First-principles data

Compound & Space group & System & Method & Remark & Result \\
\hline
Ca$_{2}$Ga$_{2}$O$_{5}$ & Ima2, orthorhombic & - & DFT (r2SCAN) & - & longitudinal piezoelectric e constant maximised over direction 0.91 C m⁻²; longitudinal d$_{max}$ 6.1 pC/N; largest piezoelectric shear constant d 10.2 pC/N; magnitude of d$_{h}$ 0.1 pC/N; piezoelectric voltage constant g$_{33}$ maximized over crystal orientation 37.8 mV m/N; max. thickness-mode k² 2.2 % \\
Sr$_{4}$CoO$_{6}$ & R$\bar{3}$c, rhombohedral & - & r²SCAN+U and HSE06 & - & ε$_{∞}$ 4.41; ionic permittivity 11.1; n 2.10; linear birefringence 0.045; reflectivity below the band gap 0.126; electronic polarizability 19.9 Å³ per formula unit \\
ordered Mg$_{0.5}$Hg$_{0.5}$Se & P1, triclinic & - & r²SCAN+rVV10 & without LO-TO splitting & ω$_{max}$(Γ) 314 cm-1 \\
BaBe$_{2}$Si$_{2}$O$_{7}$ & Pmn2$_{1}$, orthorhombic & p-type conduction & HSE06+SOC & The holes are so heavy that they may hop rather than move in bands, which the calculation assumes & S at carrier concentration 1e+18 cm⁻³ and T = 300 K 750 μV/K; S at carrier concentration 1e+19 cm⁻³ and T = 300 K 552 μV/K; S at carrier concentration 1e+20 cm⁻³ and T = 300 K 354 μV/K; S at carrier concentration 1e+21 cm⁻³ and T = 300 K 162 μV/K \\